First-principles data

With r2SCAN+rVV10, we obtain for IrF4 (Cmce) a V/N of 12.1 Å^3/atom.
With r2SCAN meta-GGA, we obtain for AgIn<sub>3</sub>Zn (P2<sub>1</sub>/m, monoclinic) a V/N of 22.7 Å^3/atom.
With r2SCAN+rVV10, we obtain for Cl<sub>6</sub>CsSbTl<sub>2</sub> (R3, rhombohedral) a V/N of 33.8 Å^3/atom.
Calculations on BaIn<sub>2</sub>Sn<sub>9</sub> (R-3m, rhombohedral) with r2SCAN meta-GGA yield a V/N of 30.6 Å^3/atom.
Calculations on AsGe<sub>3</sub>La<sub>8</sub>Te<sub>4</sub> (R-3m, rhombohedral) with r2SCAN+rVV10 yield a V/N of 32.3 Å^3/atom.
With r2SCAN meta-GGA, we obtain for SbTaTi<sub>2</sub> (P4/mmm, tetragonal) a V/N of 18.0 Å^3/atom.
Calculations on ordered Mg<sub>0.5</sub>Zn<sub>1.5</sub>Pd (C2/m, monoclinic) with r2SCAN meta-GGA yield a V/N of 14.7 Å^3/atom.
Calculations on K2In2GeO6 (C2/m) with r2SCAN meta-GGA yield a V/N of 14.5 Å^3/atom.
With r2SCAN meta-GGA, we obtain for RhW (P4/mmm, tetragonal) a V/N of 14.6 Å^3/atom.
Calculations on FeNpO<sub>5</sub>Sr (C2/c, monoclinic) with r2SCAN+U yield a V/N of 15.2 Å^3/atom.
Calculations on In<sub>3</sub>Ir<sub>2</sub>Sr<sub>2</sub> (C2/m, monoclinic) with r2SCAN meta-GGA yield a V/N of 24.3 Å^3/atom.
Calculations on Au<sub>3</sub>Ni<sub>4</sub>O<sub>12</sub>Y (Im-3, cubic) with r2SCAN+U yield a V/N of 10.2 Å^3/atom.
Calculations on Ga<sub>2</sub>HfN<sub>2</sub>V<sub>3</sub> (P3m1, trigonal) with r2SCAN meta-GGA yield a V/N of 12.7 Å^3/atom.
With r2SCAN+rVV10, we obtain for Se<sub>6</sub>Sr<sub>2</sub>Tl<sub>3</sub>U (C2/m, monoclinic) a V/N of 30.7 Å^3/atom.
Calculations on Ni<sub>7</sub>Y<sub>3</sub>Zn<sub>2</sub> (R-3m, rhombohedral) with r2SCAN meta-GGA yield a V/N of 14.7 Å^3/atom.
Calculations on InAgPd₃Sr (P-6m2) with r2SCAN meta-GGA yield a V/N of 20.4 Å^3/atom.
With r2SCAN meta-GGA, we obtain for Ti8IrSn2 (Immm) a V/N of 17.8 Å^3/atom.
Calculations on C<sub>16</sub>H<sub>18</sub>O<sub>3</sub> (P2<sub>1</sub>, monoclinic) with r2SCAN+rVV10 yield a V/N of 8.6 Å^3/atom.
With r2SCAN meta-GGA, we obtain for Ag<sub>2</sub>AuCa<sub>4</sub>Zn (R-3m, rhombohedral) a V/N of 24.4 Å^3/atom.
With r2SCAN+rVV10, we obtain for La<sub>3</sub>N<sub>2</sub>Sn (Pmmn, orthorhombic) a V/N of 24.9 Å^3/atom.
Calculations on CuMg<sub>2</sub>Sc<sub>2</sub> (I4/mmm, tetragonal) with r2SCAN meta-GGA yield a V/N of 20.7 Å^3/atom.
With r2SCAN meta-GGA, we obtain for BaIn<sub>6</sub>Pd<sub>4</sub> (P-6m2, hexagonal) a V/N of 21.6 Å^3/atom.
With r2SCAN+rVV10, we obtain for AsNa<sub>4</sub>Sb<sub>3</sub>Se<sub>8</sub> (R-3m, rhombohedral) a V/N of 24.7 Å^3/atom.
With r2SCAN+U, we obtain for AgCo<sub>4</sub>Cu<sub>3</sub>O<sub>12</sub> (Im-3, cubic) a V/N of 8.9 Å^3/atom.